Calculated properties

crystal & symmetry & case & theory & remark & result \\
\hline
AuInSn & F-43m & (110) surface, 11.7 Å film & PBEsol+D3(BJ) & - & calculated VBM–CBM gap 0.00 eV \\
cubic LiRhGa$_{2}$ & Fm$\bar{3}$m, cubic & Pd substituting for Rh, 1 in 8 & PET-OMat-S (machine-learned potential) & - & substitution energy 0.03 eV \\
monoclinic MoReS$_{3}$Se & Cm, monoclinic & nanosheet, 3 layers & optB86b-vdW & doubtful & vacuum work function 4.34 eV \\
Rb2LaBiS4 & P2/m & Ti substituting for La, 1 in 4 & r2SCAN+rVV10 & - & total spin magnetic moment of the cell 1 μ_B; highest spin magnetic moment among all atomic sites 0.881 μ_B \\
TiMo3 & Cmmm & (010) surface, 6.7 Å film & HSEsol & - & vacuum work function 4.81 eV \\
LaCoGeN & P4/nmm & - & r²SCAN & - & density of states within about 0.4 eV of the Fermi energy 0.434 states/eV per atom \\
V3Al & Pm-3n & Mo substituting for Al, 1 in 8 & BEEF-vdW & doubtful: it includes the strain energy of another functional's geometry & substitution energy 0.18 eV \\
monoclinic Sc$_{2}$ZrTi$_{3}$Mn$_{2}$P$_{4}$ & Cm, monoclinic & - & SevenNet-l3i5 (machine-learned potential) & - & shear modulus (VRH average) 55.29 GPa; isotropic Young's modulus in the Voigt–Reuss–Hill (VRH) scheme 144.6 GPa; highest Gamma-point phonon wavenumber of the calculated cell 407.2 cm^-1; E$_{mix}$ (ref. Sc$_{2}$Zr$_{3}$Ti$_{3}$P$_{4}$ and Sc$_{2}$Ti$_{3}$Mn$_{3}$P$_{4}$, both Pmm2) 20.17 meV atom⁻¹; polycrystalline Poisson's ratio ν (Hill average) 0.307; polycrystalline longitudinal sound velocity 6.273 km/s \\
tetragonal Rb$_{2}$CoF$_{4}$ (001) surface & I4/mmm, tetragonal & 13.7 Å film & PBEsol & - & γ$_{surf}$ 0.13 J m⁻² \\
monoclinic Ga$_{3}$Al$_{3}$P$_{4}$As$_{2}$ & Cm, monoclinic & Ge substituting for Ga (site 3 of 3), 1 in 9 & r²SCAN & - & substitution energy 1.79 eV \\
cubic Hf$_{2}$Ir & Fd$\bar{3}$m, cubic & Sc substituting for Hf (6-fold site), 1 in 16 & HSE06 & doubtful: it includes the strain energy of another functional's geometry & substitution energy 0.19 eV \\
orthorhombic GaAl$_{3}$As$_{3}$Sb & Amm2, orthorhombic & Cd substituting for Al (next to 2 As and 2 Sb), 1 in 12 & r²SCAN & - & a 4.069 Å; unit-cell edge length b 8.279 Å; c 11.72 Å; average of the 4 shortest interatomic distances from the doping site 2.668 Å; volumetric strain based on volume per atom 0.862 % \\
FeCo$_{4}$ & - & thin film exposing the (0001) face, about 8 Å thick ({111} on the underlying cubic axes), with Mn for the outermost Co & WC & - & total magnetic moment per atom 2.32 Bohr magnetons per atom \\
orthorhombic FeAl$_{6}$ & Cmcm, orthorhombic & Sb substituting for Fe, 1 in 4 & r2SCAN-L & - & density of states within about 0.4 eV of the Fermi energy 0.417 states/eV per atom \\
Zr2WGe2 & P4/mbm & (100) surface, 10.2 Å film & PET-OMAD-S (machine-learned potential) & - & γ$_{surf}$ 2.30 J m⁻² \\
HfTiN2 & P63/mmc & (11-20) surface, 7.7 Å film & HSE06 & - & calculated VBM–CBM gap 0.00 eV \\